Computed values

## bare Mo(110) versus amorphous HfO2 with 6.7 OH per nm², initial uptake of MoO2Br2 with no inhibitor, precursor at 10 Pa
transition-state theory on optB88-vdW//r2SCAN+rVV10 (no better than guessing on published processes) results
remark: r2SCAN+rVV10 missed its lab check on sticking probabilities; first steps on ideal surfaces, not a film's selectivity; one patch of a glass that a learned potential made; this approach missed its lab check on selectivity; uptake on Mo(110) may be too high
log10 of the ratio of the uptake rate on Mo(110) to that on HfO2 at 250 °C: 0.0
log10 of the ratio of the uptake rate on Mo(110) to that on HfO2 at 400 °C: 0.1
log10 of the ratio of the uptake rate on Mo(110) to that on HfO2 at 550 °C: 0.5